DFT (PBEsol) gives charge-compensated Ba-doped tetragonal Hf0.5Zr0.5O2 (P42/nmc) with Ba on 6.25% of cation sites and vacancies on 3.12% of O sites (in-plane lattice fixed to the polar phase's (001) plane at -2% biaxial strain, most stable orientation of this phase, one Hf15Zr15Ba2O62 special quasirandom structure) (remark: not checked against measurements; the tetragonal cell is distorted, and is tetragonal only on average) a mean optical permittivity of 5.26. PBE0-D3(BJ)//ωB97X-D3(BJ) gives the gas-phase ion-pair formation e⁻ + ZnMe(SMe) → ZnMe⁺ + SMe⁻ + e⁻ (remark: not checked against measurements) a thermochemical threshold energy at 0 K of 8.92 eV. PBEsol ΔSCF on r2SCAN+rVV10 geometries predicts that an F atom (bonded to O of the surface; accepting an H bond from O) of reacted F2 (split into FHO (with OH from the slab, with no bond to the surface) and F (on Si)) on α-quartz SiO2(0001) with 9.7 geminal silanols per nm² (coverage 0.70 per nm²) (remark: its lab check passed, but had no case like this; other products may be lower; less sure, as electrons probably drifted into a level that the hole pulls down) has a core-level F 1s binding energy (from the vacuum level of the adsorbate-free surface, calibrated to one measured line) of 692.74 eV. r2SCAN-D4//ωB97X-D3(BJ) predicts that the gas-phase ion-pair formation e⁻ + Sn(OH)(acac) → Sn(acac)⁺ + OH⁻ + e⁻ (acac: acetylacetonato) (remark: not checked against measurements) has a thermochemical threshold energy at 0 K of 8.05 eV. DFT (r2SCAN) predicts that an O atom (bonded to 4 Ga at 1.89 to 2.10 Å) in amorphous gallium-zinc oxide (5:1 Ga:Zn) (melt-quench model no. 2, without defects) (remark: such values missed their lab check; a learned potential made the glass) has a quadrupole coupling C_Q of ¹⁷O of 3.06 MHz and a field-gradient asymmetry η of 0.30. PBEsol + transition-state theory with r2SCAN vibrations predicts that the vacancy left by removing one Ru atom from the Ru/Si-terminated (211) surface of CsCl-type RuSi (ideal bulk termination) (remark: the same calculation in r2SCAN missed its lab check on pure metals' adatoms; this ideal face wouldn't be stable in equilibrium) has a log10 of the defect's own diffusion coefficient in cm²/s at 300 °C (along [01-1]) of -23.6. ωB97M-V//ωB97X-D3(BJ) gives gaseous MoEtCl3 (name: trichloro(ethyl)molybdenum) a ground-state spin multiplicity of 3. r2SCAN+rVV10 gives the reaction Ga* + 3 F* + HCl(g) → Ga vacancy + GaF2Cl(g) + HF(g) at a top Ga atom (originally bonded to 5 F) on amorphous GaF3 (1.39 nm² cell) (remark: this method missed its lab check on which materials etch; one site of one small amorphous model) an overall reaction energy per atom removed of 2.69 eV. ωB97M-V/SMD//B3LYP-D4 with no outer waters gives [Ge(OH)3(H2O)2]+ (solvent: water) (trigonal bipyramidal, spin multiplicity 1) a lowest Wiberg bond order from Ge to hydroxide of 0.78, a highest Wiberg bond order from Ge to hydroxide of 0.79, a lowest Wiberg bond order from Ge to water of 0.38 and a highest Wiberg bond order from Ge to water of 0.39. r2SCAN+rVV10 gives the ligand transfer F* + Si(CH3)4 → CH3* + SiF(CH3)3, which hands CH3 to a top Hf atom (originally bonded to 6 F) on HfF4(100) (1.52 nm² cell) a Bader charge of the reacting Hf atom at the transition state of 2.84 e, a Bader charge of the reacting F atom at the transition state of -0.79 e, a Bader charge of the reacting Si atom at the transition state of 2.85 e and a Bader charge of the reacting C atom at the transition state of -0.55 e. ωB97X-D3(BJ) gives the reactant complex (RC) for the ligand-exchange reaction PtF6 + Al(CH3)3 → Pt(CH3)F5 + Al(CH3)2F in the gas phase (on the triplet surface) a Pt-F distance (bond that the reaction breaks) of 2.16 Å, a Pt-F Mayer bond order (bond that the reaction breaks) of 0.24, a Al-C distance (bond that the reaction breaks) of 2.43 Å, a Al-C Mayer bond order (bond that the reaction breaks) of 0.51, a Pt-C distance (bond that the reaction forms) of 3.85 Å and a Pt-C Mayer bond order (bond that the reaction forms) of 0.00. DD-RSH-CAM predicts that a substitutional aluminum impurity in diamond cubic silicon in Fd-3m (remark: this method missed its lab check) has a highest stable charge of 0.00 e and a lowest stable charge of -1 e.